Co3Ir on amorphous SiO2 was studied in r2SCAN with HSE06 band edges (remark: a learned potential made the glass; doubtful), where its φ_Bp equals 4.887 eV.
Within r2SCAN meta-GGA, TaSi2 on 4H-SiC(0001) is found to have an interface energy of 2.59 J m⁻².
Within HSE06+SOC, the Hg0.625Cd0.375S0.3125Se0.6875/ZnTe heterojunction on a (001) CdS0.75Te0.25 substrate is found to have a conduction band offset ΔE_c (positive if lower in Hg0.625Cd0.375S0.3125Se0.6875) of 2.071 eV, a valence band offset ΔE_v (positive if lower in ZnTe) of -0.533 eV, a calculated band gap E_g of Hg0.625Cd0.375S0.3125Se0.6875 of 0.464 eV and a calculated band gap E_g of ZnTe of 2.001 eV.
Within r2SCAN+rVV10, NbAs(103) on La2Zr2O7(110) (remark: this method failed a lab check: work of separation) is found to have an interfacial work of separation of 0.68 J m⁻².
the cubic La(110)/Ca2Nb2O7(110) contact was studied in r2SCAN+rVV10 with HSE06 band edges (remark: this method failed a lab check: a barrier's change between two metals on one substrate), where its φ_Bn equals 0.10 eV and its φ_Bp equals 2.83 eV.
Within r2SCAN+rVV10, Co2AlSi2(01-11) on YScO3(001) (remark: this method failed a lab check: work of separation) is found to have an interfacial work of separation of 1.77 J m⁻².
MgO(100) on Li2CeN2(0001) was studied in r2SCAN+rVV10, where its interfacial work of separation equals 1.10 J m⁻², its shortest nearest-neighbour distance across the interface equals 1.86 Å and its dipole-induced potential shift at the interface equals 0.92 eV.
Bi in place of Ge or Si at the interface of NiSi0.5Ge0.5(10-1) on Si0.5Ge0.5(111) (1.88×10¹⁴ per cm²) was studied in r2SCAN meta-GGA (remark: an idealized interface; this method failed its lab check), where its energy for Ge-site substitution in the Si0.5Ge0.5 interior with respect to the main interfacial site equals 1.03 eV, its energy for Si-site substitution in the Si0.5Ge0.5 interior with respect to the main interfacial site equals 1.08 eV, its energy change on moving the dopant from the main interface site to the Si site in the sixth atomic layer on the Si0.5Ge0.5 side equals 1.02 eV, its site energy for Ge-site substitution in the third atomic plane of Si0.5Ge0.5 (referenced to the main interfacial site) equals 0.70 eV, its E(Ge site, 1st atomic layer of Si0.5Ge0.5) − E(main interface site) equals 0.18 eV and its E(Si site, 1st atomic layer of NiSi0.5Ge0.5) − E(main interface site) equals 0.02 eV.
Within r2SCAN+rVV10 with HSE06 band edges, the MoSi2(001)/cubic HfO2(111) contact (remark: this method failed a lab check: a barrier's change between two metals on one substrate) is found to have a φ_Bn of 1.78 eV and a φ_Bp of 3.66 eV.
monolayer WSe2 with an Er0.7Al0.3O0.91N0.39 overlayer was studied in r2SCAN with hybrid band edges (remark: a learned potential made the glass; this method failed its lab check; 4f levels left out), where its conduction band offset ΔE_c (positive if lower in WSe2) equals 2.279 eV and its valence band offset ΔE_v (positive if lower in Er0.7Al0.3O0.91N0.39) equals 0.004 eV.
Within r2SCAN+rVV10, P63mc CdS(11-20) on Pn-3m Ag2O(110) is found to have an interfacial work of separation of 0.99 J m⁻², a shortest nearest-neighbour distance across the interface of 2.26 Å and a dipole-induced potential shift at the interface of 0.94 eV.
Within r2SCAN+rVV10, TaAs(001) on AlInN2(010) [wurtzite (10-10)] is found to have a shortest nearest-neighbour distance across the interface of 1.98 Å and a dipole-induced potential shift at the interface of 0.64 eV.
Within r2SCAN+rVV10 with HSE06 band edges, a cubic LaAlO3(110)/SrTa2O6(001) heterostructure is found to have a valence band offset ΔE_v (positive if lower in SrTa2O6) of 0.66 eV and a conduction band offset ΔE_c (positive if lower in SrTa2O6) of 0.73 eV.
Within r2SCAN with dielectric-dependent hybrid r2SCAN band edges, InGaAs2(001) with an Al2O3 overlayer (remark: a learned potential made the glass; this method failed its lab check) is found to have a valence band offset ΔE_v (positive if lower in Al2O3) of 3.82 eV and an IPE threshold of 3.54 eV.
4H-SiC with a Mg0.7Si0.3O1.3 overlayer was studied in r2SCAN with hybrid band edges (remark: a learned potential made the glass), where its valence band offset ΔE_v (positive if lower in Mg0.7Si0.3O1.3) equals 3.084 eV.
Within r2SCAN+rVV10 with HSE06 band edges, P42/nmc ZrO2(001) on I41/amd BaCu2O2(001) is found to have a valence band offset ΔE_v (positive if lower in BaCu2O2) of -4.52 eV and a conduction band offset ΔE_c (positive if lower in BaCu2O2) of -1.41 eV.